Computed values

amorphous Si3N4 with 4.3 F and 4.3 NH per nm², surface N atom (bonded to H and 2 Si; donating an H bond to O; 2.5 Å below the adsorbate-free surface's top heavy atom) beside reacted H2O (split into OH (on Si) and H (on N)), coverage = 0.86/nm2 | r²SCAN ΔSCF on r²SCAN+rVV10 geometries (remark: its lab check passed, but had no case like this; one small patch, and a learned potential made the glass; the surface is metastable, as it has a lower form; other products may be lower) | N 1s XPS binding energy referred to the vacuum level of the surface before adsorption and calibrated to a single measured peak 402.91 eV | N 1s core-level shift with respect to the substrate line 0.09 eV | N 1s BE shift from the substrate line (initial-state part only) -0.31 eV | N 1s final-state shift vs. the substrate line 0.40 eV
a-SiO2 (4.1 OH/nm²), N atom (in a molecule with no bond to the surface; bonded to 3 C; accepting an H bond from O) of intact adsorbed NMe3, coverage = 0.69/nm2 | r²SCAN ΔSCF on r²SCAN+rVV10 geometries (remark: its lab check passed, but had no case like this; one small patch, and a learned potential made the glass; the surface is metastable, as it has a lower form; at best metastable, as a reacted form is lower) | N 1s XPS binding energy referred to the vacuum level of the surface before adsorption and calibrated to a single measured peak 405.90 eV